First-principles data

According to r²SCAN, Co6 Pb1 Sn2 Zn3 (Immm) has a mean density of states in a window of roughly ±0.4 eV centred on E_F of 0.679 states/eV per atom, a spin polarisation in the vicinity of the Fermi level of -26.15 %, a frequency of the highest optical mode at Γ in the computed cell of 233.0 1/cm, a largest atomic spin magnetic moment of 0.801 Bohr magnetons and a mixing enthalpy with respect to Fm-3m Co2ZnSn and Fm-3m Co2ZnPb of 1.724 meV/atom.
According to AM05, Cu1 Ge1 In1 O6 Si1 (R3) has a mean density of states in a window of roughly ±0.4 eV centred on E_F of 0.622 states/eV per atom.
According to HSEsol, 4Hb-tantalum disulfide (under biaxial strain of -0.5% in the (0001) plane) has a mean density of states in a window of roughly ±0.4 eV centred on E_F of 0.426 states/eV per atom.
At the r²SCAN level, Fe4Pd3Pt (C222) shows a mean density of states in a window of roughly ±0.4 eV centred on E_F of 0.767 states/eV per atom, a spin polarisation in the vicinity of the Fermi level of -68.29 %, a largest atomic spin magnetic moment of 3.284 Bohr magnetons and a mixing enthalpy with respect to I41/amd FePt and I41/amd FePd of -11.15 meV/atom.
At the r2SCAN+SOC level, Mo1 Si8 Ti1 W2 (Cmmm) shows a mean density of states in a window of roughly ±0.4 eV centred on E_F of 0.228 states/eV per atom.
According to WC, C3 Ta1 V2 (P-6m2) has a mean density of states in a window of roughly ±0.4 eV centred on E_F of 0.732 states/eV per atom, a spin polarisation in the vicinity of the Fermi level of 4.09 % and a largest atomic spin magnetic moment of 0.625 Bohr magnetons.
According to HSE, TiPd2 (Fmmm) has a mean density of states in a window of roughly ±0.4 eV centred on E_F of 0.430 states/eV per atom and a frequency of the highest optical mode at Γ in the computed cell of 262.6 1/cm.
At the HSEsol level, Ag2 Hf1 Pd6 Zr3 (I4mm) shows a mean density of states in a window of roughly ±0.4 eV centred on E_F of 0.312 states/eV per atom and a mixing enthalpy with respect to P4mm Hf2Pd3Ag and P4mm Zr2Pd3Ag of -0.817 meV/atom.
According to AM05, Al5 W1 (R-3c) has a mean density of states in a window of roughly ±0.4 eV centred on E_F of 0.271 states/eV per atom.
At the rSCAN level, CrB-type scandium monosilicide shows a mean density of states in a window of roughly ±0.4 eV centred on E_F of 0.494 states/eV per atom.
According to PBEsol+D3(BJ), Ag3 Cu2 Sr1 (R3m) has a mean density of states in a window of roughly ±0.4 eV centred on E_F of 0.433 states/eV per atom.
At the r²SCAN level, hcp Re (P63/mmc) shows a mean density of states in a window of roughly ±0.4 eV centred on E_F of 0.811 states/eV per atom, an isotropic shear modulus μ (Hill approximation) of 179.8 GPa, a Hill-averaged Young's modulus of 468.6 GPa, an elastic stiffness coefficient c11 of 648.0 GPa, an elastic stiffness coefficient c12 of 305.6 GPa and an elastic stiffness coefficient c13 of 239.5 GPa. As measured, it has a shear modulus of 178.6 GPa, a Young's modulus of 470 GPa (hcp, 298 K), a C11 of 617.73 GPa (hcp, single crystal, 298 K, adiabatic), a C12 of 273 GPa (hexagonal, single crystal, 298 K) and a C13 of 206 GPa (single crystal, 298 K, adiabatic).
At the vdW-DF2 level, As3 Sb1 Se2 Y6 (C2) shows a mean density of states in a window of roughly ±0.4 eV centred on E_F of 0.352 states/eV per atom.
At the r²SCAN level, FrPtClF5 (Cm) shows a mean density of states in a window of roughly ±0.4 eV centred on E_F of 0.922 states/eV per atom, an isotropic shear modulus μ (Hill approximation) of 3.62 GPa, a Hill-averaged Young's modulus of 9.82 GPa, a frequency of the highest optical mode at Γ in the computed cell of 607.4 1/cm, a Poisson's ratio (Voigt–Reuss–Hill average) of 0.357 and a speed of sound (longitudinal, polycrystalline) of 1.738 km s⁻¹.
At the GGA-PBEsol level, Au2 Ba1 In1 Zn1 (F222) shows a mean density of states in a window of roughly ±0.4 eV centred on E_F of 0.528 states/eV per atom.
At the r2SCAN+rVV10 level, CuAsSe (Pnma) shows a mean density of states in a window of roughly ±0.4 eV centred on E_F of 0.129 states/eV per atom.